Simulation summary

Q: What does r²SCAN give for ZrRhAs [F4̄3m]?
A: The modulus of rigidity is 64 GPa and the E-modulus is 169 GPa.

Task: estimate the r2SCAN+rVV10 result for RuGa₂ [Fm3̄m].
Answer: average volume per atom 16.4 A^3/atom

Task: estimate the r2SCAN+rVV10 result for HgSb₂(110) surface [I4₁22].
Answer: surface energy γ 0.34 J m-2

Q: What does r²SCAN give for Ti₅Re₄Zn [R3̄m]?
A: The density ρ is 11.61 g/cm^3, the energy relative to the most stable decomposition products is 41 meV per atom, the crystal binding energy relative to isolated atoms is 5.92 eV per atom and the D(EF) is 0.82 per eV per atom.